Calculated properties

non-crystalline In–Ga–Zn oxide with [In]:[Ga]:[Zn] = 2:1:1, In atom (with a share of the trapped electrons; neighbours O at 2.15, 2.20 and 2.36 Å; nearest metal Ga at 2.71 Å; 1.49 Å from the defect) at an O vacancy (charge 0; the missing O was bonded to 1 In and 2 Ga; nearest metals In at 1.5 Å, Ga at 1.7 Å, Ga at 2.8 Å, Zn at 3.2 Å and Zn at 3.3 Å) / r2SCAN ΔSCF (remark: not checked against measurements; a learned potential made the glass) / core-electron binding energy shift ΔCEBE of In 3d from the In mean in the defect-free film -0.11 eV
two-atom system of uncharged Kr and Nb in free space, pair energy minus the sum of the isolated-atom energies, lowest state found / scalar-relativistic Hartree-Fock (remark: not checked against measurements) / interatomic potential at 0.3 Å 9282.2 eV / interatomic potential at 0.35 Å 6189.5 eV / interatomic potential at 0.4 Å 4328.2 eV / interatomic potential at 0.45 Å 3165.2 eV / interatomic potential at 0.5 Å 2277.8 eV / interatomic potential at 0.6 Å 1228.2 eV
3C-silicon carbide (F-43m), gallium atom occupying a silicon lattice site (Ga_Si), 1×10²⁰ cm⁻³ of defects in the -1 charge state, neglecting phonon-carrier scattering / HSE06 (partly with r2SCAN force constants) + T-matrix and Boltzmann transport (remark: the same calculation in r2SCAN missed its lab check on dopants that give free carriers; the defect's scattering is probably a little low; may not be converged in the phonon mesh) / lattice thermal conductivity κL at 200 K 385 W/mK / lattice thermal conductivity κL at 400 K 202 W/mK / lattice thermal conductivity κL at 600 K 142 W/mK
bond-cleaving attack of HF, accompanied by HCl, on the Si–N bond of the Si3N4 cluster model Si(NHSiH3)2(OH)-NHSiH3 in water, 3 extra explicit H2O, [preassociated etchant] = 1 M, associative mechanism / r2SCAN-D4/SMD//B3LYP-D4 (remark: this method missed its lab check; the change with temperature is unreliable; ωB97M-V's Si-N barriers are far below those from measured etch rates) / log₁₀(k_TST/s⁻¹) per bond (80 °C, [preassociated etchant] = 1 M) 6.7
amorphous Al2O3 surface with an OH density of 7.2 nm⁻², WCl5 adsorbed on a full inhibitor layer of bis(dimethylamino)dimethylsilane (bound by SiMe2(NMe2)2 + H* → SiC4H12N* + C2H7N; 1.8 per nm²), 1.11 nm² surface unit cell, gas-phase pressure of 10 Pa / transition-state theory on r2SCAN+rVV10 (remark: not checked against measurements; it binds more strongly between the inhibitors; one patch of a glass that a learned potential made; rates may be too high at low temperature; the slab has a lower form; with estimated vibrations) / log10 θeq of the intact molecule at 400 °C, neglecting reactions -8.2
A-type lanthana, interstitial hydrogen atom (H_i), charge 0, spin 1/2, about D3d symmetry, nucleus: La with 7 O at 2.35 to 2.75 Å, 4.81 Å from the atom with the most spin, mean of 6 alike / HSE (remark: this charge is never the stable one) / N↑ − N↓ in the atom's Voronoi cell 0.003 electrons / spin-up minus spin-down p occupation in the atom's PAW sphere 0.001 electrons / d contribution to the site's PAW-sphere spin magnetisation 0.001 electrons / atomic f spin population ρf (PAW sphere) 0.001 electrons
reaction SiOH* → OH* + Si* on Si-terminated tetragonal WSi2(112) / harmonic transition-state theory on optB88-vdW//rev-vdW-DF2 (remark: the same calculation in rev-vdW-DF2 missed its lab check on barriers; no saddle, as the path falls straight to the products) / log10(k1/s⁻¹), forward step, T = 200 °C 10.2 / log10(k1/s⁻¹), forward step, T = 300 °C 10.6 / log10(k1/s⁻¹), forward step, T = 400 °C 10.8 / log10 kb (s⁻¹ per site, unit coverages) at 300 °C 5.3
non-crystalline In–Ga–Zn oxide with [In]:[Ga]:[Zn] = 1:1:2, O atom (bonded to 3 In; 3.28 Å from the defect) at an O vacancy holding two H (charge +2; as one H on metal and a hydroxyl; the missing O was bonded to 3 In and 1 Zn; nearest metals Zn at 1.9 Å, In at 2.0 Å, In at 2.3 Å, In at 2.9 Å and Zn at 3.7 Å) / r²SCAN (remark: such values missed their lab check; a learned potential made the glass) / ¹⁷O quadrupolar coupling constant C_Q 3.15 MHz / quadrupolar asymmetry parameter ηQ 0.53
a free-standing (111) film of 5 cation layers cut from cubic P-43m ZrO2, at -1.5% biaxial strain, bare, held to its symmetry / one-shot HSE06 on r2SCAN+rVV10 orbitals and geometries (remark: not checked against measurements; keeps its phase only while its symmetry is held; the k-mesh can miss a band edge) / electron affinity from the bulk CBM at the positive polar surface 2.55 eV / electron affinity (EA) based on the bulk conduction band edge, on the face with negative polarisation charge 2.63 eV
beta-gallium(III) oxide, vacancy on the gallium sublattice (V_Ga), 4-coordinate Ga site, mean Ga–O bond length 1.84 Å, spin-only moments 3 μB (charge +2) and 2 μB (charge +1) / r²SCAN (remark: the same atoms are lower as another defect; the spin is unsure; one charge would lose its carrier to a band; one vibration describes it poorly; from an extrapolated curve; such values missed their lab check) / Huang-Rhys parameter for charge state +2, from the relaxed geometry of charge state +1 42
alpha-quartz silica, aluminum–vacancy defect pair (Al_Si–V_O), charge 0, spin 1/2, about C1 symmetry, nucleus: O with 1 Si at 1.60 Å and 1 Al at 1.68 Å, 3.35 Å from the atom with the most spin / DD-PBE0 on HSE06 geometries (remark: this charge is never the stable one) / isotropic hyperfine parameter a for ¹⁷O -23.0 MHz / A_dip(¹⁷O) (A∥ = A_iso + 2A_dip) -4.71 MHz / electric quadrupole interaction constant eQV_zz/h of O-17 -3.82 MHz / N↑ − N↓ in the atom's Voronoi cell 0.031 electrons
H interstitial in a TiN(001)/monoclinic ZrO2(010)/TiN(001) stack, interface 2, 3.6 Å on the electrode side, density per area 9.2×10¹³ cm⁻² / LAK (remark: one site in one model; not checked against measurements) / E_form (EF = electrode Fermi level, μ referenced to molecular H2) 2.37 eV
pristine (010) facet of Pnma NiSi (smallest lattice constant b), surface Si atom (bonded to 4 Ni and Si, and to O of the adsorbate; 0.1 Å above the adsorbate-free surface's top heavy atom) beside reacted SOCl2 (split into OS (on Ni and Si) and 2 × Cl (on Si)), adsorption density 0.89 nm⁻² / r2SCAN ΔSCF on r2SCAN+rVV10 geometries (remark: its lab check passed, but had no case like this; the thin slab distorts; the surface is metastable, as it has a lower form; other products may be lower) / Si 2p3/2 XPS peak position on a Fermi-referenced binding-energy scale calibrated with one measured line 99.73 eV / Si 2p3/2 binding energy shift relative to the substrate peak 0.16 eV / Si 2p3/2 BE shift from the substrate line (initial-state part only) 0.01 eV / final-state term of ΔEB(Si 2p3/2) relative to the substrate peak 0.15 eV
Mo monomer on a monolayer of W strained pseudomorphically to Ta(110) / r2SCAN+rVV10 (remark: the added element's arrangement is assumed) / nearest-neighbor W distance at the lowest-energy site 2.43 angstrom / Δz from the clean surface's topmost atom, at the most stable binding site 1.34 angstrom / atoms-in-molecules (AIM) charge at the lowest-energy site -0.27 e / abs(ms) of the adatom from Hirshfeld partitioning, lowest-energy adsorption site 0.00 μB
gas-phase dissociative ionization e⁻ + Cu(acac) → Cu⁺ + acac + 2 e⁻, acac: acetylacetonato / PBE0-D3(BJ)//ωB97X-D3(BJ) (remark: not checked against measurements) / thermodynamic threshold energy at 0 K 11.23 eV
two-atom system of uncharged P and Sb in free space, pair energy minus the sum of the isolated-atom energies, lowest state found / scalar-relativistic MP2 (remark: not checked against measurements) / interatomic potential at 0.7 Å 508.5 eV / interatomic potential at 0.8 Å 308.2 eV / interatomic potential at 0.9 Å 192.5 eV / interatomic potential at 1 Å 124.6 eV / interatomic potential at 1.1 Å 82.78 eV / interatomic potential at 1.2 Å 55.40 eV
surface reaction H2O(ads) + O(ads) → 2 OH(ads) on Mo(110) / optB88-vdW//rev-vdW-DF2 (remark: the same calculation in rev-vdW-DF2 missed its lab check; a lower minimum lies just before the saddle) / activation energy relative to the separately adsorbed reactants 0.25 eV
C atom adsorbed on the Ir(211) surface / optB88-vdW//rev-vdW-DF2 (remark: the same calculation in rev-vdW-DF2 missed its lab check) / E_f (vs. CH4(g), H2(g)) 1.32 eV
molybdenum disilicide (MoSi2) (I4/mmm), C11b-type structure, tensile axis [101], uniaxial stress state / r²SCAN / volumetric strain at a tensile strain of 1% 0.7 % / volumetric strain at a tensile strain of 2.5% 1.7 % / volumetric strain at a tensile strain of 5% 3.5 % / volumetric strain at a tensile strain of 7.5% 5.4 % / volumetric strain at a tensile strain of 10% 7.1 %
N_O in the TiN(001)–m-HfO2(010)–TiN(001) capacitor stack with 3.7 surplus O per nm², distance to the outermost electrode plane 2.1 Å, interface 1, neighbours: 2 Hf, 1 Ti, sheet density 9.4×10¹³ cm⁻² / r²SCAN (remark: one site in one model; not checked against measurements) / E_f at the electrode's EF (N2 and O2 molecule references) 3.37 eV
a-InGaZnO4 (cooling rate 3 K/ps), 96 O atoms, defect-free quenched configuration #2 / HSE06 on r2SCAN geometries (remark: such values missed their lab check; a learned potential made the glass) / mean absolute ¹⁷O quadrupolar coupling constant C_Q over all sites 4.00 MHz / mean absolute ¹⁷O quadrupolar coupling constant C_Q over the 54 sites coordinated by 3 metal atoms 4.95 MHz / mean absolute ¹⁷O quadrupolar coupling constant C_Q over the 42 sites coordinated by 4 metal atoms 2.78 MHz
gaseous SiMe(SMe), name: (methanethiolato)(methyl)silicon / ωB97M-V//ωB97X-D3(BJ) (remark: not checked against measurements) / electron affinity E(optimized neutral) − E(optimized anion) 0.37 eV
SiMe3(NEt2) adsorbed on TiN(111), with a full layer of O in the places of the next N, molecular adsorbate, areal density 1.08 nm⁻² / r2SCAN+rVV10 (remark: an idealized termination; a bond of the surface opens) / net atoms-in-molecules (Bader) charge on the adsorbate 0.19 e / Φ(with adsorbate) − Φ(without adsorbate) -2.68 eV
Mo5Si3 in the amorphous state, melt-quenched, static structure / r2SCAN + Kubo-Greenwood on PBEsol geometries (remark: this method missed its lab check on glasses; a learned potential made the glass) / residual electrical resistivity 170 μΩ-cm